tetragonal RuMnO4 (I4_1md, tetragonal) by r2SCAN+U -> G-modulus 105 GPa, Young's modulus of elasticity 268 GPa, Poisson's ratio ν 0.28, ρ_calc 6.06 g/cc, bulk modulus (K) 197 GPa, universal elastic anisotropy (AU) 2.0
triclinic C22H12MnO8 (P-1, triclinic) by r2SCAN+rVV10 -> G-modulus 15.8 GPa, Young's modulus of elasticity 41.5 GPa, Poisson's ratio ν 0.32, ρ_calc 1.85 g/cc, bulk modulus (K) 22.8 GPa, universal elastic anisotropy (AU) 10
La2Fe2I (P63/mmc) by r2SCAN+rVV10 -> G-modulus 27.7 GPa, Young's modulus of elasticity 70.2 GPa, Poisson's ratio ν 0.27, ρ_calc 6.44 g/cc, bulk modulus (K) 49.9 GPa, universal elastic anisotropy (AU) 0.07
orthorhombic NH4LiBeF4 (Pna2_1, orthorhombic) by r²SCAN -> G-modulus 14.7 GPa, Young's modulus of elasticity 38.9 GPa, Poisson's ratio ν 0.32, ρ_calc 1.84 g/cc, bulk modulus (K) 36.0 GPa, universal elastic anisotropy (AU) 0.24
monoclinic BiNbZr3 (C2/m, monoclinic) by r²SCAN -> G-modulus 45.6 GPa, Young's modulus of elasticity 119 GPa, Poisson's ratio ν 0.30, ρ_calc 8.36 g/cc, bulk modulus (K) 101 GPa, universal elastic anisotropy (AU) 0.19
monoclinic Mg2Sr2Sb3 (C2/m, monoclinic) by r2SCAN+rVV10 -> G-modulus 26.0 GPa, Young's modulus of elasticity 64.2 GPa, Poisson's ratio ν 0.23, ρ_calc 4.49 g/cc, bulk modulus (K) 39.9 GPa, universal elastic anisotropy (AU) 0.26
tetragonal SbBO4 (I4_1/amd, tetragonal) by r²SCAN -> G-modulus 139 GPa, Young's modulus of elasticity 350 GPa, Poisson's ratio ν 0.26, ρ_calc 6.06 g/cc, bulk modulus (K) 233 GPa, universal elastic anisotropy (AU) 1.0
Y8Te (P-62m) by r²SCAN -> G-modulus 28.0 GPa, Young's modulus of elasticity 69.4 GPa, Poisson's ratio ν 0.24, ρ_calc 4.82 g/cc, bulk modulus (K) 44.5 GPa, universal elastic anisotropy (AU) 0.18
SnH5C2PO3 (Cc) by r2SCAN+rVV10 -> G-modulus 10.6 GPa, Young's modulus of elasticity 26.2 GPa, Poisson's ratio ν 0.24, ρ_calc 2.84 g/cc, bulk modulus (K) 15.3 GPa, universal elastic anisotropy (AU) 3.4
Ag5AuZn6 (Immm) by r²SCAN -> G-modulus 23.2 GPa, Young's modulus of elasticity 65.0 GPa, Poisson's ratio ν 0.40, ρ_calc 10.1 g/cc, bulk modulus (K) 110 GPa, universal elastic anisotropy (AU) 23
Sr6ZnGa (I4/mmm) by r²SCAN -> G-modulus 12.3 GPa, Young's modulus of elasticity 30.1 GPa, Poisson's ratio ν 0.22, ρ_calc 3.28 g/cc, bulk modulus (K) 18.0 GPa, universal elastic anisotropy (AU) 0.26
orthorhombic VDyB4 (Pbam, orthorhombic) by r²SCAN -> G-modulus 206 GPa, Young's modulus of elasticity 470 GPa, Poisson's ratio ν 0.14, ρ_calc 7.13 g/cc, bulk modulus (K) 216 GPa, universal elastic anisotropy (AU) 0.17
Bi4Al7CrO18 (P2) by r2SCAN+U -> G-modulus 75.4 GPa, Young's modulus of elasticity 187 GPa, Poisson's ratio ν 0.24, ρ_calc 6.24 g/cc, bulk modulus (K) 119 GPa, universal elastic anisotropy (AU) 0.33
monoclinic Ca4PBr5 (C2/m, monoclinic) by r2SCAN+rVV10 -> G-modulus 16.3 GPa, Young's modulus of elasticity 40.6 GPa, Poisson's ratio ν 0.24, ρ_calc 3.28 g/cc, bulk modulus (K) 25.8 GPa, universal elastic anisotropy (AU) 0.93
cubic VScBa2O6 (Fm-3m, cubic) by r²SCAN -> G-modulus 103 GPa, Young's modulus of elasticity 256 GPa, Poisson's ratio ν 0.24, ρ_calc 5.95 g/cc, bulk modulus (K) 165 GPa, universal elastic anisotropy (AU) 0.03
monoclinic Li3YB2O6 (P2_1/c, monoclinic) by r²SCAN -> G-modulus 44.9 GPa, Young's modulus of elasticity 115 GPa, Poisson's ratio ν 0.28, ρ_calc 3.08 g/cc, bulk modulus (K) 87.1 GPa, universal elastic anisotropy (AU) 0.36